Crystal, Space group, Case, Functional, Density of states within about 0.4 eV of the Fermi level [states/eV per atom]
Pt2 Sc3 Zn9, "C2/m, monoclinic", "neutral vacant Zn site (8-fold site), 28-atom cell", r²SCAN, 0.508
Sc7 Y1, "Fm-3m, cubic", "substitutional Zr on the Y site, 1 in 4", r²SCAN, 1.718
Ca2RuIrSn4, Amm2, "Hf substituting for Ca (next to 3 Ir and 10 Sn), 1 in 8", HSE, 0.348
As2 Bi1 Sb1, "R3m, rhombohedral", -, SCAN+rVV10, 0.180